Calculated properties

| Crystal | System | Method | Remark | Thermochemical threshold energy at 0 K [eV] |
|---|---|---|---|---|
| the gas-phase dissociative ionization e⁻ + InMe2(dmp) → InMe(dmp)⁺ + CH3 + 2 e⁻ | dmp: 3-dimethylaminopropyl | CCSD(T)//ωB97X-D3(BJ) | not checked against measurements | 7.75 |
| the gas-phase dissociative ionization e⁻ + MgCp(iPr) → Mg(iPr)⁺ + Cp + 2 e⁻ | - | r2SCAN-D4//ωB97X-D3(BJ) | not checked against measurements | 9.80 |
| the gas-phase dissociative ionization e⁻ + ScCl2(OiPr) → ScCl(OiPr) + Cl⁺ + 2 e⁻ | - | CCSD(T)//ωB97X-D3(BJ) | not checked against measurements | 18.22 |
| ionizing electron–Cr(CO)$_4$(NH$_3$) collision in the gas phase that yields the Cr(CO)$_3$(NH$_3$) cation, a neutral CO fragment and 2 free electrons | - | B2GP-PLYP-D3(BJ)//ωB97X-D3(BJ) | not checked against measurements; a ground state's spin is unsure | 8.90 |
| gas-phase ion-pair dissociation e⁻ + TiCl$_4$(AsH$_3$) → TiCl$_3$(AsH$_3$)⁺ + Cl⁻ + e⁻ | - | CCSD(T)//ωB97X-D3(BJ) | not checked against measurements; some of this molecule's thresholds have a large triples correction | 7.24 |
| gas-phase dissociative electron attachment e⁻ + Cr(CO)4(NCMe) → Cr(CO)4⁻ + MeCN | NCMe: acetonitrile | ωB97M-V//ωB97X-D3(BJ) | not checked against measurements | -0.21 |
| gas-phase ion-pair formation e⁻ + TaCl3(OMe) → TaCl2(OMe)⁺ + Cl⁻ + e⁻ | - | CCSD(T)//ωB97X-D3(BJ) | not checked against measurements | 7.56 |
| gas-phase dissociative electron attachment e⁻ + SbCl3(NMe3) → SbCl2(NMe3) + Cl⁻ | - | ωB97M-V//ωB97X-D3(BJ) | not checked against measurements | -0.10 |
| the gas-phase ion-pair formation e⁻ + As(iPr)3 → As(iPr)2⁻ + iPr⁺ + e⁻ | - | ωB97M-V//ωB97X-D3(BJ) | not checked against measurements | 8.75 |
| gas-phase DEA channel WCl$_5$(py) + e⁻ → Cl⁻ + WCl$_4$(py) | py: pyridine | PBE0-D3(BJ)//ωB97X-D3(BJ) | not checked against measurements | -0.74 |
| electron-impact dissociative attachment of WF$_2$Cl$_4$ gas forming WFCl$_4$ and F⁻ | - | CCSD(T)//ωB97X-D3(BJ) | not checked against measurements; some of this molecule's thresholds have a large triples correction | 0.55 |
| gas-phase ion-pair formation e⁻ + AlMe3(thf) → AlMe3⁻ + THF⁺ + e⁻ | thf: tetrahydrofuran | CCSD(T)//ωB97X-D3(BJ) | not checked against measurements | 10.45 |
| gas-phase ion-pair formation e⁻ + GeCl2(OMe2) → GeCl2⁻ + Me2O⁺ + e⁻ | - | CCSD(T)//ωB97X-D3(BJ) | not checked against measurements | 9.18 |
| the gas-phase ion-pair formation e⁻ + Ni(NMe2)2 → Ni(NMe2)⁻ + NMe2⁺ (rearranged) + e⁻ | - | ωB97M-V//ωB97X-D3(BJ) | not checked against measurements; a ground state's spin is unsure | 7.78 |
| the gas-phase dissociative electron attachment e⁻ + Cr(CO)5(OH2) → Cr(CO)5⁻ + H2O | - | r2SCAN-D4//ωB97X-D3(BJ) | not checked against measurements | -1.59 |
| gas-phase dissociative ionization e⁻ + SiMe3(SMe) → SiMe3 + SMe⁺ (rearranged) + 2 e⁻ | - | PBE0-D3(BJ)//ωB97X-D3(BJ) | not checked against measurements | 11.74 |